First-principles data

- MnTe in P4/nmm, tetragonal: r2SCAN+rVV10 formation energy from the elements -0.57 eV/atom; vs observed: MnTe (P63/mmc): formation enthalpy = -26.6 kcal/mol (298 K, calorimetry)
- CSc$_3$Tl in Pm$\bar{3}$m, cubic: r²SCAN formation energy from the elements -0.76 eV/atom
- CoMoN$_3$Sr in P2$_1$/m, monoclinic: r²SCAN highest magnetic moment on any atom 1.66 Bohr magnetons, magnetization 0.00 T, abs(P(E$_F$)) 0.00 %
- C$_2$Cu$_5$S in I4/mmm, tetragonal: r²SCAN average volume per atom 12.8 Å³/atom
- As$_3$Ga$_5$P$_2$ in Cmc2$_1$, orthorhombic: HSE formation energy from the elements -0.47 eV/atom
- CuMgMo$_2$N$_3$ in R$\bar{3}$m, rhombohedral: r²SCAN formation energy from the elements -0.58 eV/atom
- B$_2$O$_4$V in P2$_1$/c, monoclinic, double counting: following, bands: pbesol, kelvin: 600: PBEsol+DMFT at 600 K relative DMFT spectral weight of the magnetic ions at the poorer gap edge (taken as 0 for no gap or a gap set by a wide band) 88 %
- B$_8$Fe$_6$Nb$_7$ in P6/m, hexagonal: r²SCAN bulk modulus 233 GPa
- HgCd2BeTe4 in P3: r2SCAN+rVV10 formation energy from the elements -0.37 eV/atom
- BaMg2Sb2 in P-3m1: HSEsol calculated energy band gap 1.31 eV
- Mn$_2$O$_5$Y$_2$ in P$\bar{3}$m1, trigonal: r2SCAN+U formation energy from the elements -3.00 eV/atom
- Ag$_2$AlInO$_4$ in P3, trigonal: r²SCAN average volume per atom 12.9 Å³/atom